DFT results

With PET-OMat-S+D3(BJ) (machine-learned potential), we obtain for ordered GaSe0.5S0.5 [Cm] a formation energy of -0.63 eV atom⁻¹.
Calculations on a sheet of WSSe with LDA yield a formation energy of -0.51 eV atom⁻¹.
Calculations on the yttrium indium gallium phosphide YInGaP3 [C2/m] with PET-OMat-S (machine-learned potential) yield a formation energy of -0.41 eV atom⁻¹.
With PBEsol, we obtain for CuAuSn8 intermetallic [C222] (remark: doubtful: it includes the strain energy of another functional's geometry) a formation energy of -0.07 eV atom⁻¹.
With optB86b-vdW, we obtain for ordered Zr0.5Hf0.5Si0.5Ge0.5 [Pmm2] (remark: doubtful: it includes the strain energy of another functional's geometry) a formation energy of -0.55 eV atom⁻¹.
With LDA, we obtain for Al1 H2 Sc1 Te2 [Pmm2] a formation energy of -0.50 eV atom⁻¹.
Calculations on Co1 O1 S1 Zn1 [P3m1] with PBEsol yield a formation energy of -0.55 eV atom⁻¹.
Calculations on the strontium cadmium sulfide SrCd2S3 [Cmmm] with PET-MAD-S 1.6 (machine-learned potential) yield a formation energy of -1.10 eV atom⁻¹.
With PET-OMat-S (machine-learned potential), we obtain for Ir3Pd intermetallic [Pm-3m] a formation energy of 0.17 eV atom⁻¹.
Calculations on the tin zinc selenide SnZn3Se4 [P4/mmm] with PBE yield a formation energy of -0.37 eV atom⁻¹.
With SevenNet-l3i5 (machine-learned potential), we obtain for C1 Na2 S1 Zn2 [P4mm] a formation energy of -0.07 eV atom⁻¹.
With r2SCAN, we obtain for Al5P3As2 [R3m] (remark: doubtful: it includes the strain energy of another functional's geometry) a formation energy of -0.69 eV atom⁻¹.
With PBEsol, we obtain for the strontium indium niobium sulfide Sr2InNbS6 [Pmm2] a formation energy of -1.23 eV atom⁻¹.
With PBE+D3(BJ), we obtain for ordered BiSbSe1.5Te1.5 [Cm] a formation energy of -0.19 eV atom⁻¹.
Calculations on the calcium cadmium zinc oxide CaCdZnO3 [P3m1] with SevenNet-l3i5 (machine-learned potential) yield a formation energy of -1.70 eV atom⁻¹.
With rev-vdW-DF2, we obtain for the hafnium zirconium tin telluride HfZr2SnTe8 [Cm] (remark: doubtful: it includes the strain energy of another functional's geometry) a formation energy of -0.67 eV atom⁻¹.